According to HSE06, orthorhombic Bi2CdSr2 (space group Cmc21) has a formation energy per atom of -0.8 eV atom⁻¹. According to PBEsol, a manganese-for-cobalt substitution in tetragonal CoRh9Cr2 (space group P4/mmm) (1 in 4) has an energy of substitution of -0.7 eV. According to r2SCAN+rVV10, orthorhombic RuNiLaGe2 (space group F222) has a mean atomic volume of 18 Å^3/atom. According to HSE06, a molybdenum-for-silicon substitution in cubic CaSiO3 perovskite (1 in 8) (remark: doubtful: differences from other cells or methods may come from unequal k-meshes, smearings or other settings) has a largest local magnetic moment (spin contribution) of 1.580 μB. According to AM05, a neutral Se vacancy in AgAlSe2 (space group R-3m) (28-atom cell) has a theoretical widest gap in the density of states around EF of 0.765 eV and a theoretical E_LUMO − E_HOMO of 0.765 eV. Measurements on undoped AgAlSe2 (chalcopyrite, I-42d) find a band gap of 2.55 eV. According to HISS, the (100) face of tetragonal IrZr3 (space group I-42m) (13.3 Å film) has a density of states N(E) averaged over approximately EF ± 0.2 eV of 0.852 states/eV per atom. According to r²SCAN, a neutral zirconium-on-lanthanum antisite defect in rhombohedral ZrLa6O12 (space group R-3) (38-atom cell) has an avg. 1NN radial relaxation around the defect (+ outward, − inward) of -0.183 Å and a largest displacement of a host atom of 0.402 Å. At the HSE06 level, Ga substituting for Al (next to 5 Al, 4 Ni, 4 Ru and 1 Ti) in TiRu2NiAl2 (space group P4mm) (1 in 8) shows an energy of substitution of 0.6 eV. According to SevenNet-l3i5 (machine-learned potential), a neutral missing oxygen atom (next to 1 In and 2 Ta) in orthorhombic TaInO4 (space group Cmmm) (24-atom cell, from the pure elements) has a ΔEf of 4.7 eV. At the HSE12s level, the (010) surface of HfNb2MoC4 (space group C2/m) (7.9 Å film) shows a theoretical energy band gap of 0.0 eV. According to PET-OMat-S (machine-learned potential), CaMg5AlGa (space group C2/c) has a θD from elastic constants of 344.0 K. At the BEEF-vdW level, a neutral Ti vacancy (site 4 of 4) in Ti4TaRu3Al2 (space group P4mm) (40-atom cell) shows a density of states N(E) averaged over approximately EF ± 0.4 eV of 0.824 states/eV per atom. According to r²SCAN, an arsenic-for-sulfur substitution in tetragonal MnAg2GeS4 (space group I-4) (1 in 16) has a theoretical widest gap in the density of states around EF of 0.735 eV and a theoretical E_LUMO − E_HOMO of 0.000 eV. According to r2SCAN+SOC, the (101) face of tetragonal Rh2BaB2 (space group I4/mmm) (11.0 Å film) has an electron work function of 3.8 eV. According to vdW-DF-cx, a freestanding sheet of orthorhombic ScPoBr (space group Pmmn) (2 layers) has an electron affinity χ of 4.5 eV. According to DD-RSH-CAM, monoclinic Ga2AlSi3P3 (space group Cm) has a theoretical energy band gap of 1.7 eV. According to PBEsol, a titanium-for-vanadium substitution in cubic Pd3V (space group Pm-3m) (1 in 8) has a lattice parameter a of 3.842 Å, an average distance from the impurity site to the 12 nearest atoms of 2.723 Å and a relative change in volume per atom of 0.373 %. At the PBEsol level, an iodine-for-sulfur substitution in orthorhombic CdAg2SiS2Se2 (space group Fmm2) (1 in 8) shows a theoretical widest gap in the density of states around EF of 0.423 eV and a theoretical E_LUMO − E_HOMO of 0.000 eV. According to HSE06, orthorhombic Al6Rh5Ru (space group Immm) has a theoretical energy band gap of 0.0 eV. According to PBEsol, the (010) surface of Cs4RhO4 (space group C2/m) (9.9 Å film) has a valence band maximum below the vacuum level of 3.3 eV. According to r²SCAN, a (100)-oriented slab of Zn8Ir (about 8 Å thick ({110} on the underlying cubic axes), with Hg for the outermost Zn) has an electron work function of 4.2 eV. At the HSE06 level, the (001) surface of AgGaOS (space group P21/c) (11.6 Å film) shows a theoretical min. direct gap of 2.845 eV. According to PBEsol, HgZn2SSe2 (space group Imm2) has a lowest zone-center optical phonon frequency (negative if imaginary) of 33.01 cm-1. At the PBEsol level, SrNb2O6 (space group C2/m) shows an electron effective mass of 1.09 m_e.